First-principles data

Crystal  Symmetry  Case  Theory  Remark  Result
Na1 Se2 Sm1  R-3m  V<sub>Se</sub>  r²SCAN+rVV10 with HSE06 band edges  further charges may be stable  ZPL (h⁺ capture at q = +1) 1.57 eV; relaxation energy E<sub>rel</sub> (hole capture, initial charge +1) 0.66 eV; average vibrational quantum for hole capture by a center of charge +1 17 meV; lower bound on the electron–phonon coupling strength (Huang–Rhys S) for hole capture at defect charge +1 38.8; classical barrier for nonradiative hole capture in charge state +1 0.31 eV; PL peak position for radiative hole capture by the +1 charge state 0.91 eV
Ga2 Ge1 Na2 O6  C2/m  Ga<sub>Na</sub>  r²SCAN with HSE06 band edges  further charges may be stable  ZPL (h⁺ capture at q = 0) 3.05 eV; relaxation energy E<sub>rel</sub> (hole capture, initial charge 0) 1.18 eV; average vibrational quantum for hole capture by a center of charge 0 57 meV; lower bound on the electron–phonon coupling strength (Huang–Rhys S) for hole capture at defect charge 0 20.5; classical barrier for nonradiative hole capture in charge state 0 0.75 eV; PL peak position for radiative hole capture by the 0 charge state 1.88 eV
Ba1 C1 O3  Pmmn  Li<sub>i</sub>  r²SCAN with HSE06 band edges  further charges may be stable  ZPL (h⁺ capture at q = 0) 4.74 eV; relaxation energy E<sub>rel</sub> (hole capture, initial charge 0) 2.20 eV; average vibrational quantum for hole capture by a center of charge 0 95 meV; lower bound on the electron–phonon coupling strength (Huang–Rhys S) for hole capture at defect charge 0 23.1; classical barrier for nonradiative hole capture in charge state 0 0.74 eV; PL peak position for radiative hole capture by the 0 charge state 2.55 eV
CaSnO3  Pnma  Ca vacancy  r²SCAN with HSE06 band edges  further charges may be stable  zero-phonon line for electron capture in charge state -1 2.45 eV; E<sub>rel</sub> (e⁻ capture at q = -1) 1.05 eV; mean phonon energy ħω for electron capture at q = -1 51 meV; lower bound on the electron–phonon coupling strength (Huang–Rhys S) for electron capture at defect charge -1 20.7; classical barrier for electron capture by multiphonon emission at a center of charge -1 0.46 eV; PL peak position for radiative electron capture by the -1 charge state 1.40 eV
Ba4SeS3  Cmmm  N on S's site, site 2d at 0 0 0.5  r²SCAN+rVV10 with HSE06 band edges  -  ZPL (h⁺ capture at q = -1) 1.90 eV; relaxation energy E<sub>rel</sub> (hole capture, initial charge -1) 0.60 eV; average vibrational quantum for hole capture by a center of charge -1 18 meV; lower bound on the electron–phonon coupling strength (Huang–Rhys S) for hole capture at defect charge -1 33.5; classical barrier for nonradiative hole capture in charge state -1 0.71 eV; PL peak position for radiative hole capture by the -1 charge state 1.30 eV
O6 Sc2 W1  P4<sub>2</sub>/mnm  Sc<sub>i</sub>  r²SCAN with HSE06 band edges  further charges may be stable  ZPL (h⁺ capture at q = +2) 2.95 eV; relaxation energy E<sub>rel</sub> (hole capture, initial charge +2) 0.95 eV; average vibrational quantum for hole capture by a center of charge +2 80 meV; lower bound on the electron–phonon coupling strength (Huang–Rhys S) for hole capture at defect charge +2 11.9; classical barrier for nonradiative hole capture in charge state +2 1.06 eV; PL peak position for radiative hole capture by the +2 charge state 2.01 eV
Cu3 P1 S2 Se2  Pmn2<sub>1</sub>  Cu<sub>i</sub>  r²SCAN with HSE06 band edges  -  ZPL (h⁺ capture at q = 0) 0.86 eV; relaxation energy E<sub>rel</sub> (hole capture, initial charge 0) 0.27 eV; PL peak position for radiative hole capture by the 0 charge state 0.59 eV; PL FWHM (300 K, hole capture, initial charge 0) 0.28 eV
Al7 N8 Sc1  Cm  Cr<sub>Sc</sub>  r²SCAN with HSE06 band edges  -  ZPL (h⁺ capture at q = 0) 3.19 eV; relaxation energy E<sub>rel</sub> (hole capture, initial charge 0) 0.72 eV; average vibrational quantum for hole capture by a center of charge 0 85 meV; lower bound on the electron–phonon coupling strength (Huang–Rhys S) for hole capture at defect charge 0 8.5; classical barrier for nonradiative hole capture in charge state 0 2.13 eV; PL peak position for radiative hole capture by the 0 charge state 2.47 eV